DFT results

Q: What does r2SCAN+rVV10 give for H2 adsorbed on a full inhibitor layer of (dimethylamino)dimethyl(octyl)silane (bound by SiMe2(nOct)(NMe2) → SiC12H28N* + ½ H2; 1.1 per nm²) on clean (100) surface of TiN (slab cell with a surface area of 1.78 nm²) (remark: this method missed its lab check on layers' densities and losses; the reference surface relaxed to a lower form)?
A: The ΔE_ads for the molecularly adsorbed state (negative = stable) is -0.10 eV.

Q: What does transition-state theory on optB88-vdW//r2SCAN+rVV10 give for the reaction [C4H9S]* + SiH3(NiPr2) → NiPr2* + [C4H9S]SiH3 (SiH3(NiPr2) = (diisopropylamino)silane) at a full inhibitor layer of butanethiol (bound by BuSH → C4H9S* + ½ H2; 6.1 per nm²), less one molecule per cell, on clean W(110) surface (supercell area 1.48 nm², p_gas = 10 Pa) (remark: not checked against measurements; from a constrained structure, not a true saddle; the final products' energy is unknown; the reference layer relaxed to a lower form; with estimated vibrations)?
A: The common logarithm of the net per-site reaction rate in s⁻¹ at 150 °C, competition from other reactions ignored is -33.5, the common logarithm of the net per-site reaction rate in s⁻¹ at 250 °C, competition from other reactions ignored is -27.5 and the common logarithm of the net per-site reaction rate in s⁻¹ at 350 °C, competition from other reactions ignored is -23.3.

Task: estimate the transition-state theory on optB88-vdW//r2SCAN+rVV10 result for the reaction O-H* + HfCl4 → O-HfCl3* + HCl at a full inhibitor layer of butyltrihydroxysilane (bound by Si(nBu)(OH)3 + OH* → SiC4H11O3* + H2O; 4.2 per nm²), less one molecule per cell, on amorphous HfO2 film surface with an areal OH density of 6.7/nm² (supercell area 1.19 nm², p_gas = 10 Pa) (remark: not checked against measurements; from a constrained structure, not a true saddle; one patch of a glass that a learned potential made; the reference layer relaxed to a lower form; with estimated vibrations).
Answer: Arrhenius activation energy of the reaction from the adsorbed state at 250 °C 1.33 eV, log10 of the forward rate constant from the adsorbed state (s⁻¹) at 250 °C -0.6 and log10 of the reaction probability per impingement at T = 250 °C -2.2

Task: estimate the optB88-vdW//r2SCAN+rVV10 result for bis(cyclopentadienyl)nickel adsorbed on a full inhibitor layer of (dimethylamino)trimethylsilane (bound by SiMe3(NMe2) + H* → SiC3H9* + C2H7N; 2.8 per nm²), less one molecule per cell, on amorphous SiO2 film surface with an areal OH density of 4.1/nm² (slab cell with a surface area of 1.45 nm²) (remark: not checked against measurements; one patch of a glass that a learned potential made; the slab has a lower form).
Answer: ΔE_ads for the molecularly adsorbed state (negative = stable) -0.90 eV

Q: What does transition-state theory on optB88-vdW//r2SCAN+rVV10 give for the reaction Hf(NMe2)4 → C8H23HfN4* + H* (by C-H scission; Hf(NMe2)4 = tetrakis(dimethylamido)hafnium) at a full inhibitor layer of diethyl disulfide (bound by Et2S2 → 2 C2H5S*; 2.5 per nm²), less one molecule per cell, on clean Ru(0001) surface (supercell area 1.57 nm², p_gas = 10 Pa) (remark: not checked against measurements; an unconfirmed saddle; assumes that the H is carried off; no path to this product was searched; with estimated vibrations)?
A: The common logarithm of the net per-site reaction rate in s⁻¹ at 150 °C, competition from other reactions ignored is 1.2, the common logarithm of the net per-site reaction rate in s⁻¹ at 250 °C, competition from other reactions ignored is -0.3 and the common logarithm of the net per-site reaction rate in s⁻¹ at 350 °C, competition from other reactions ignored is -1.3.

Task: estimate the optB88-vdW//r2SCAN+rVV10 result for diethylzinc adsorbed on a full inhibitor layer of aniline (bound by aniline + OH* → C6H6N* + H2O; 4.5 per nm²), less one molecule per cell, on amorphous Al2O3 film surface with an areal OH density of 7.2/nm² (slab cell with a surface area of 1.11 nm²) (remark: not checked against measurements; crowded by its periodic images; one patch of a glass that a learned potential made; the slab has a lower form).
Answer: ΔE_ads for the molecularly adsorbed state (negative = stable) -0.70 eV

Q: What does HSE06-D3(BJ)//r2SCAN+rVV10 give for H2 adsorbed on Si(100)-(2×1), with one H on each dimer atom, carrying the product of RuO4 → RuO3* + O* (with further changes of bonds, opening one of the surface's Si-Si bonds, with one of its O inserted into a bond of the surface) (slab cell with a surface area of 1.18 nm²) (remark: not checked against measurements; the precursor's own reaction is doubtful; the reference surface relaxed to a lower form)?
A: The ΔE_ads for the molecularly adsorbed state (negative = stable) is -0.09 eV.

Task: estimate the transition-state theory on r2SCAN+rVV10 result for the reaction Hf(MeCp)2Me2 → Hf(MeCp)Me2* + MeCp* (Hf(MeCp)2Me2 = dimethylbis(methylcyclopentadienyl)hafnium) on clean Cu(111) surface (supercell area 1.48 nm², p_gas = 10 Pa) (remark: this method missed its lab check on sticking probabilities; the product can fall back, so it assumes a further step that takes 1 s; the saddle may be that of another motion; with estimated vibrations).
Answer: common logarithm of the net per-site reaction rate in s⁻¹ at 150 °C, competition from other reactions ignored -4.5, common logarithm of the net per-site reaction rate in s⁻¹ at 250 °C, competition from other reactions ignored -3.8, common logarithm of the net per-site reaction rate in s⁻¹ at 350 °C, competition from other reactions ignored -4.2 and common logarithm of the net per-site reaction rate in s⁻¹ at 450 °C, competition from other reactions ignored -5.5

Q: What does transition-state theory on rev-vdW-DF2//r2SCAN+rVV10 give for the reaction [C5H7O2]* + Ru(tmm)(CO)3 → [C5H7O2]Ru(tmm)(CO)2* + CO (Ru(tmm)(CO)3 = tricarbonyl(trimethylenemethane)ruthenium) at a full inhibitor layer of acetylacetone (enol) (bound by Hacac + OH* → C5H7O2* + H2O; 2.5 per nm²) on disordered RuO2 layer on Ru(0001), with 3.8 OH per nm² (a model of ruthenium's native oxide) (1.57 nm² cell, gas at 10 Pa) (remark: not checked against measurements; its electronic state is in doubt; one patch of a glass that a learned potential made; with estimated vibrations)?
A: The common logarithm of the net per-site reaction rate in s⁻¹ at 150 °C, competition from other reactions ignored is -11.0, the common logarithm of the net per-site reaction rate in s⁻¹ at 250 °C, competition from other reactions ignored is -9.1 and the common logarithm of the net per-site reaction rate in s⁻¹ at 350 °C, competition from other reactions ignored is -7.8.

Q: What does transition-state theory on rev-vdW-DF2//r2SCAN+rVV10 give for the reaction O-H* + Ru(EtCp)2 → O-Ru(EtCp)* + EtCpH (Ru(EtCp)2 = bis(ethylcyclopentadienyl)ruthenium) at a full inhibitor layer of (dimethylamino)trimethylsilane (bound by SiMe3(NMe2) + H* → SiC3H9* + C2H7N; 2.8 per nm²) on hydroxylated wurtzite ZnO(0001), with 5.6 bridging OH per nm² (1.44 nm² cell, gas at 10 Pa) (remark: not checked against measurements; from a constrained structure, not a true saddle; the final products' energy is unknown; the polar slab has an unscreened field; with estimated vibrations)?
A: The common logarithm of the net per-site reaction rate in s⁻¹ at 150 °C, competition from other reactions ignored is -55.4, the common logarithm of the net per-site reaction rate in s⁻¹ at 250 °C, competition from other reactions ignored is -45.1 and the common logarithm of the net per-site reaction rate in s⁻¹ at 350 °C, competition from other reactions ignored is -38.1.